DFT results

BHF2 (space group P41212) by r2SCAN+D4 → E$_{f}$ -1.97 eV/atom